compound	space group	case	method	net magnetization [μB/atom]
MnTi2Ca2O8	C2/m, No. 12	+1% isotropic strain within the (001) plane	r2SCAN	0.23